Simulation summary

ZnInAlS4 (I-4), (121) surface
functional: r²SCAN
remark: may be polar
surface energy: 0.65 J/m2

CoTi3S6 (R-3), (0001) surface
functional: r²SCAN
surface energy: 0.48 J/m2